Simulation summary

cubic gallium nitride, Mg_Ga by r2SCAN with HSE06 band edges (remark: further charges may be stable) -> unpaired electrons (charge 0) 1, unpaired electrons (charge -1) 0.00
CdZnSe2 (space group I-42d), Ni on Zn's site by r2SCAN+rVV10 with HSE06 band edges -> unpaired electrons (charge +1) 3, unpaired electrons (charge 0) 2, unpaired electrons (charge -1) 1
calcium carbide (space group I4/mmm, tetragonal), v_C by r2SCAN with HSE06 band edges -> unpaired electrons (charge +1) 1, unpaired electrons (charge 0) 2
AlInZnO4 (space group Cmcm, orthorhombic), Zn_In by r2SCAN with HSE06 band edges (remark: further charges may be stable) -> unpaired electrons (charge 0) 1, unpaired electrons (charge -1) 0.00
brannerite-type ZnV2O6 (space group C2/m), interstitial Zn by r2SCAN with HSE06 band edges (remark: further charges may be stable) -> unpaired electrons (charge +2) 0.00, unpaired electrons (charge +1) 1
beta-silicon triboride, C_Si, site 8i at 0.23 0.25 0.56 by r2SCAN with HSE06 band edges -> unpaired electrons (charge 0) 0.00, unpaired electrons (charge -1) 1
chalcopyrite CuInS2 (space group I-42d), S on In's site by r2SCAN with HSE06 band edges -> unpaired electrons (charge +1) 0.00, unpaired electrons (charge 0) 1, unpaired electrons (charge -1) 0.00
TiCa2O4 (space group Pnma, orthorhombic), N_O, site 4c at 0.05 0.25 0.72 by r2SCAN with HSE06 band edges (remark: further charges may be stable) -> unpaired electrons (charge +3) 0.00, unpaired electrons (charge 0) 1, unpaired electrons (charge -1) 0.00